DFT results

compound  space group  case  theory  remark  typical Hf–Hf NN distance [Å]  typical separation of Hf from its nearest Al neighbour [Å]  typical separation of Hf from its nearest Ni neighbour [Å]  typical Al–Al NN distance [Å]  typical separation of Al from its nearest Ni neighbour [Å]  typical Ni–Ni NN distance [Å]
NiAl  Pm-3m, #221  random substitution of aluminum by hafnium, 11.8 per 100 lattice sites, or 24% of the Al sites  GGA-PBEsol  not fully relaxed  3.06  2.91  2.56  2.85  2.47  2.80